Simulation summary

r²SCAN+rVV10 run on bixbyite-structure In₂O₃(111) fluorinated to 3.4 F per nm², reaction In* + 3 F* + iPrOH(g) → In vacancy + InF2(OiPr)(g) + HF(g) at a top In atom (originally bonded to 3 O and 3 F), cell area 1.78 nm² (remark: this method missed its lab check on which materials etch) finished: overall reaction energy per atom removed = 6.78 eV